At the PET-OMAD-S+D3(BJ) (machine-learned potential) level, a nanosheet of trigonal scandium(III) selenide (Sc2Se3) (P-3m1) (1L) shows a cleavage energy Ecl of 0.59 J m-2.
According to LDA, Sc(Ni) (q = 0) in cubic Ni4ScMg (F-43m) (supercell of 24 atoms) has an electronic density of states near the Fermi level (within about 0.4 eV) of 0.717 states/eV per atom.
At the r²SCAN level, a neutral Si-on-Te antisite (next to 2 Cu and 2 Si) in Cu2SiTe3 (Cm) (30-atom cell) shows an electronic density of states near the Fermi level (within about 0.4 eV) of 0.276 states/eV per atom.
At the r²SCAN level, Ta substituting for Ti in TiMo2Al8 (Cm) (1 in 5) shows a substitution energy E_sub of 0.23 eV.
At the rev-vdW-DF2 level, rhombohedral Sn2VSe6 (R-3) shows an E_f of -0.42 eV atom⁻¹.
According to r²SCAN, orthorhombic ordered Mg0.75Hg0.25S (Cmmm) has a unit-cell parameter a of 7.496 angstrom, a unit cell dimension b of 10.62 angstrom and a lattice constant c of 3.751 angstrom.
According to r²SCAN, vanadium at the Mo position in tetragonal PdMoTi2 (P4/mmm) (site fraction 1/8) has a substitution energy E_sub of 0.35 eV.
At the PET-OMat-S (machine-learned potential) level, Y2Au2Pb (P42/mnm) shows a G_Hill of 26.11 GPa, an E_Hill of 69.56 GPa, a single-crystal elastic constant C11 of 99.31 GPa, a single-crystal elastic constant C12 of 60.66 GPa, a single-crystal elastic constant C13 of 53.34 GPa and a single-crystal elastic constant C33 of 89.96 GPa.
At the GGA-PBEsol level, Ga(Si) in cubic palladium silicide (Pd2Si) (Fm-3m) (site fraction 1/8) shows an electronic density of states near the Fermi level (within about 0.4 eV) of 0.423 states/eV per atom.
At the GGA-PBEsol level, Ca(Na) in orthorhombic Na2CsH3 (Immm) (site fraction 1/18) shows a substitution energy E_sub of 0.36 eV.
At the r2SCAN+D3(BJ) level, rhombohedral Mo5Al2 (R-3m) shows a volume of 15.2 Å³ per atom.
At the PET-OMAD-S (machine-learned potential) level, the (010) facet of orthorhombic zinc selenide (ZnSe) (Pmmn) (12.3 Å thick) shows a surface energy of 0.21 J m-2. Measurements on ZnSe (F-43m) find a surface energy of 0.6 J/m² ((110) face, fracture energy, fracture experiments).